Simulation summary

Within r2SCAN meta-GGA, an Ag_Tl center in Hf2TlC MAX phase (1-in-8 replacement) is found to have an a-axis lattice constant of 3.322 angstrom, a cell parameter along the c axis of 14.77 angstrom, a ⟨d⟩ from the doped site to its 12 NNs of 3.213 angstrom and a change in cell volume per atom of -0.589 %.

A Ni_Ge center in Ge3 Ti5 [P63/mcm] (1-in-12 replacement) was studied in r2SCAN meta-GGA, where its a-axis lattice constant equals 7.523 angstrom, its cell parameter along the c axis equals 5.199 angstrom, its ⟨d⟩ from the doped site to its 11 NNs equals 2.708 angstrom and its change in cell volume per atom equals -0.687 %.

A Mn_Ni center (next to 3 Ni, 6 Ru and 5 Si) in Ni1 Ru1 Si1 [P3m1] (1-in-12 replacement) was studied in r2SCAN meta-GGA, where its a-axis lattice constant equals 4.025 angstrom, its cell parameter along the c axis equals 5.081 angstrom, its ⟨d⟩ from the doped site to its 14 NNs equals 2.678 angstrom and its change in cell volume per atom equals 0.702 %.

Within r2SCAN meta-GGA, a Ru_Ta center (7-fold site) in B4 Ta3 [Immm] (1-in-15 replacement) is found to have an a-axis lattice constant of 3.117 angstrom, a lattice constant b of 3.270 angstrom, a cell parameter along the c axis of 14.06 angstrom, a ⟨d⟩ from the doped site to its 7 NNs of 2.372 angstrom and a change in cell volume per atom of -0.671 %.

A Cd_Tl center in Dy1 Tl3 [Pm-3m] (1-in-24 replacement) was studied in DFT (PBEsol), where its a-axis lattice constant equals 4.683 angstrom, its ⟨d⟩ from the doped site to its 12 NNs equals 3.283 angstrom and its change in cell volume per atom equals -0.595 %.

Within DFT (PBEsol), a Ga_Si center (site 1 of 3) in Co6 Si6 Ti1 [P-31m] (1-in-18 replacement) is found to have an a-axis lattice constant of 4.811 angstrom, a cell parameter along the c axis of 7.432 angstrom, a ⟨d⟩ from the doped site to its 6 NNs of 2.372 angstrom and a change in cell volume per atom of 0.598 %.

Within r2SCAN meta-GGA, Cr3 N4 Nb4 W1 [Amm2] is found to have an a-axis lattice constant of 3.034 angstrom, a lattice constant b of 6.060 angstrom and a cell parameter along the c axis of 14.95 angstrom.

A Sn_Mo center (site 2 of 2) in β-MgMoO4 [C2/m] (1-in-4 replacement) was studied in r2SCAN meta-GGA, where its a-axis lattice constant equals 10.23 angstrom, its lattice constant b equals 9.304 angstrom, its cell parameter along the c axis equals 7.021 angstrom, its ⟨d⟩ from the doped site to its 4 NNs equals 1.967 angstrom and its change in cell volume per atom equals -1.364 %.

Within DFT (PBEsol), a (10-10) film of Ti6Bi2P (about 12 Å thick (on the ordered crystal's own axes)) is found to have an a-axis lattice constant of 3.512 angstrom, a lattice constant b of 7.237 angstrom, an avg. NN distance rNN of 2.565 angstrom and a thickness excluding van der Waals radii of 10.79 angstrom.

A Ge_Al center (next to 8 Al and 4 V) in Al6 Ta1 V1 [P4/mmm] (4.17% Ge doping) was studied in r2SCAN meta-GGA, where its a-axis lattice constant equals 3.790 angstrom, its cell parameter along the c axis equals 8.378 angstrom, its ⟨d⟩ from the doped site to its 12 NNs equals 2.750 angstrom and its change in cell volume per atom equals 0.010 %.

As measured, Pd2 Sn1 (paolovite, Pnma) has a density of 11.08 g/cm³ (calculated from cell, X-ray). Within r2SCAN meta-GGA, Pd2 Sn1 [P-62m] is found to have an a-axis lattice constant of 7.401 angstrom, a cell parameter along the c axis of 3.223 angstrom, a density of 10.80 g/cm³, an avg. NN distance rNN of 2.693 angstrom and a shortest interatomic distance of 2.644 angstrom.

An Au_Cd center in wurtzite-stannite Cu2CdSiS4 (1-in-4 replacement) was studied in r2SCAN meta-GGA, where its a-axis lattice constant equals 7.581 angstrom, its lattice constant b equals 6.415 angstrom, its cell parameter along the c axis equals 6.244 angstrom, its ⟨d⟩ from the doped site to its 4 NNs equals 2.506 angstrom and its change in cell volume per atom equals -0.688 %.

Within r2SCAN meta-GGA, a Sn_Ga center (10-fold site) in Ga4 Ir2 Sc1 [R-3m] (1-in-16 replacement) is found to have an a-axis lattice constant of 4.345 angstrom, a cell parameter along the c axis of 20.95 angstrom, a ⟨d⟩ from the doped site to its 10 NNs of 2.854 angstrom and a change in cell volume per atom of 1.760 %.

Cl substituting for Se in Cu2HgGeS2Se2 [C2] (1 in 8) was studied in r2SCAN meta-GGA, where its a-axis lattice constant equals 12.15 angstrom, its lattice constant b equals 5.640 angstrom, its cell parameter along the c axis equals 5.633 angstrom, its ⟨d⟩ from the doped site to its 4 NNs equals 2.642 angstrom and its change in cell volume per atom equals 0.799 %.

Within DFT (PBEsol), Ag3 Ba2 Mg1 Zn4 [C222] is found to have an a-axis lattice constant of 6.295 angstrom, a lattice constant b of 6.305 angstrom and a cell parameter along the c axis of 11.51 angstrom.

Vanadium at the Si position in B2 FeSi (1-in-16 replacement) was studied in r2SCAN meta-GGA, where its a-axis lattice constant equals 2.733 angstrom, its ⟨d⟩ from the doped site to its 8 NNs equals 2.389 angstrom and its change in cell volume per atom equals 0.651 %.